DFT results

Task: estimate the HSE06@PBE result for Y3TaO7 [Cmcm].
Answer: calculated bandgap 5.42 eV

Task: estimate the vdW-DF-C09 result for Sr<sub>2</sub>HfZrN<sub>4</sub> [C2/m, no. 12] (+4.5% uniaxial strain along [100]).
Answer: elastic strain energy 28.12 meV/atom and uniaxial stress (+ tensile, − compressive) 13.95 GPa

Task: estimate the PBEsol result for Sn2GeC [P-4m2] (-2% biaxial strain in the (001) plane).
Answer: calculated bandgap 0.00 eV

Experimentally, unstrained MnB2 (AlB2 type, P6/mmm) has a saturation moment per atom of 0.0633 μB.
Task: estimate the PBE result for MnB<sub>2</sub> [P6/mmm, no. 191] (+4.5% shear strain between [11-20] and [0001]) (remark: not the ground state).
Answer: net magnetic moment μ 0.60 Bohr magnetons per atom

Q: What does optB86b-vdW give for Cu<sub>4</sub>Ga<sub>4</sub>S<sub>3</sub>Se<sub>5</sub> [P3m1, no. 156]?
A: The N(E) within ~0.4 eV of E<sub>F</sub> is 0.419 states/eV per atom.

Task: estimate the PBE result for AuCuGe2 [P-3m1] (-1% biaxial strain in the (10-10) plane).
Answer: volume 17.8 Å³ per atom

Q: What does PBE give for TaNbMn<sub>2</sub>Ru<sub>4</sub> [R-3m, no. 166] (-1% biaxial strain in the (0001) plane)?
A: The volume is 14.7 Å³ per atom.

Q: What does LDA give for PbHgTe<sub>2</sub> [R3m, no. 160] (+2.4% biaxial strain in the (0001) plane)?
A: The electron effective mass is 0.26 m0.

Task: estimate the PBE result for BeSc<sub>2</sub>P<sub>2</sub>Te [P-6m2, no. 187] (remark: without LO-TO splitting).
Answer: ω<sub>max</sub>(Γ) 890 cm⁻¹

Task: estimate the PET-OMAD-S (machine-learned potential) result for FeSeS [Pmn21] (+2.4% biaxial strain in the (100) plane).
Answer: volume 14.9 Å³ per atom

Q: What does PBE give for Lu<sub>6</sub>Ni<sub>2</sub>Ga [Immm, no. 71]?
A: The E<sub>f</sub> is -0.41 eV atom⁻¹.

Q: What does PBE0@PBE give for ZrSi<sub>2</sub>O<sub>6</sub> [C222, no. 21]?
A: The calculated bandgap is 7.49 eV.

Task: estimate the r2SCAN result for K<sub>2</sub>TeOF<sub>4</sub> [Cmcm, no. 63] (remark: doubtful).
Answer: harmonic average of the effective mass of holes over crystal directions 6.189 m0

Task: estimate the LDA result for α-SnCN<sub>2</sub>H<sub>5</sub>I<sub>3</sub> [Amm2, no. 38] (-1.5% uniaxial strain along [010]).
Answer: elastic strain energy 0.235 meV/atom and uniaxial stress (+ tensile, − compressive) -0.201 GPa

Task: estimate the PET-MAD-S 1.6 (machine-learned potential) result for Cd4S3Te [P3m1] (-3.6% biaxial strain in the (0001) plane, other dimensions held) (remark: without LO-TO splitting).
Answer: ω<sub>max</sub>(Γ) 320 cm⁻¹

Task: estimate the r2SCAN result for an atomically thin sheet of Sb<sub>2</sub>SeTe<sub>2</sub> (-0.75% uniaxial strain along a shortest lattice vector).
Answer: calculated direct gap E<sub>g</sub>,dir 0.972 eV